Calculated properties

Ca-Rh-Al compound Ca2Rh3Al in #166 by PBEsol+DMFT → largest lasting moment of a d shell in the paramagnet 0.063 μB, largest instantaneous moment of a d shell 1.087 μB, mass enhancement of the quasiparticles 1.127
TaNbVN3 in P-6 by PBEsol+DMFT → largest lasting moment of a d shell in the paramagnet 0.130 μB, largest instantaneous moment of a d shell 1.705 μB, mass enhancement of the quasiparticles 1.215
CaMnRhP2 (calcium manganese rhodium phosphide) in #119, -0.5% [100] uniaxial strain by PBEsol+DMFT → largest lasting moment of a d shell in the paramagnet 0.441 μB, largest instantaneous moment of a d shell 1.971 μB, mass enhancement of the quasiparticles 1.357
Cr-Fe-Co-Sn compound CrFeCoSn in #216 by PBEsol+DMFT → largest lasting moment of a d shell in the paramagnet 2.861 μB, largest instantaneous moment of a d shell 3.332 μB
Mo3ZrSe8 (molybdenum zirconium selenide) in #164, at the lattice parameters of Hf3ZrSe8 by PBEsol+DMFT → largest lasting moment of a d shell in the paramagnet 1.190 μB, largest instantaneous moment of a d shell 2.179 μB, mass enhancement of the quasiparticles 2.164
Pt4Ni in I4/m by PBEsol+DMFT → largest lasting moment of a d shell in the paramagnet 0.429 μB, largest instantaneous moment of a d shell 1.055 μB, mass enhancement of the quasiparticles 1.340
V-W compound V2W in #164 by PBEsol+DMFT → largest lasting moment of a d shell in the paramagnet 0.263 μB, largest instantaneous moment of a d shell 1.863 μB, mass enhancement of the quasiparticles 1.258
MoPtAl2 in P4/mmm by PBEsol+DMFT → largest lasting moment of a d shell in the paramagnet 0.429 μB, largest instantaneous moment of a d shell 1.796 μB, mass enhancement of the quasiparticles 1.337
BaCu3O4 in Cmmm by PBEsol+DMFT → largest lasting moment of a d shell in the paramagnet 0.456 μB, largest instantaneous moment of a d shell 0.909 μB, mass enhancement of the quasiparticles 3.124
Mn-V-Fe compound MnVFe10 in #12 by PBEsol+DMFT → largest lasting moment of a d shell in the paramagnet 2.243 μB, largest instantaneous moment of a d shell 2.823 μB
Ni5Si (nickel silicide) in #65 by PBEsol+DMFT → largest lasting moment of a d shell in the paramagnet 0.150 μB, largest instantaneous moment of a d shell 1.017 μB, mass enhancement of the quasiparticles 1.669
Fe3Ge (iron germanide) in #225, -1.2% [111] uniaxial strain by PBEsol+DMFT → largest lasting moment of a d shell in the paramagnet 2.404 μB, largest instantaneous moment of a d shell 2.646 μB
MnTa2O6 (manganese tantalum oxide) in #12, at the lattice parameters of MnV2O6 by PBEsol+DMFT → largest lasting moment of a d shell in the paramagnet 4.788 μB, largest instantaneous moment of a d shell 4.811 μB
W-Mn-Mo-Al compound WMnMoAl in #216 by PBEsol+DMFT → largest lasting moment of a d shell in the paramagnet 1.952 μB, largest instantaneous moment of a d shell 2.677 μB, mass enhancement of the quasiparticles 2.958
Ti-Sn compound Ti2Sn in #139 by PBEsol+DMFT → largest lasting moment of a d shell in the paramagnet 0.195 μB, largest instantaneous moment of a d shell 1.682 μB, mass enhancement of the quasiparticles 1.225
PtNi5 in P-6m2, +1.5% biaxial strain in the (0001) plane by PBEsol+DMFT → largest lasting moment of a d shell in the paramagnet 0.431 μB, largest instantaneous moment of a d shell 1.050 μB, mass enhancement of the quasiparticles 2.495
B19 TiPd, shear strain of +3.38% between the [001] and [100] directions by PBEsol+DMFT → largest lasting moment of a d shell in the paramagnet 0.320 μB, largest instantaneous moment of a d shell 1.678 μB, mass enhancement of the quasiparticles 1.284
LaFe2Ge2 in I4/mmm, -0.8% uniaxial strain along [100] by PBEsol+DMFT → largest lasting moment of a d shell in the paramagnet 0.463 μB, largest instantaneous moment of a d shell 1.827 μB, mass enhancement of the quasiparticles 1.519
D03 Fe3Ga, pressure: 4 GPa by PBEsol+DMFT → largest lasting moment of a d shell in the paramagnet 2.322 μB, largest instantaneous moment of a d shell 2.609 μB
Ni3S2 in R32 by PBEsol+DMFT → largest lasting moment of a d shell in the paramagnet 0.085 μB, largest instantaneous moment of a d shell 1.035 μB, mass enhancement of the quasiparticles 1.492
Mn2Al2Ge (manganese aluminum germanide) in #164 by PBEsol+DMFT → largest lasting moment of a d shell in the paramagnet 1.879 μB, largest instantaneous moment of a d shell 2.589 μB, mass enhancement of the quasiparticles 4.038
RhF3 in R-3c by PBEsol+DMFT → largest lasting moment of a d shell in the paramagnet 0.032 μB, largest instantaneous moment of a d shell 0.819 μB
PdNiAuIn in Pmmm by PBEsol+DMFT → largest lasting moment of a d shell in the paramagnet 0.141 μB, largest instantaneous moment of a d shell 0.987 μB, mass enhancement of the quasiparticles 1.475
hexagonal TiB2 by PBEsol+DMFT → largest lasting moment of a d shell in the paramagnet 0.033 μB, largest instantaneous moment of a d shell 1.552 μB, mass enhancement of the quasiparticles 1.084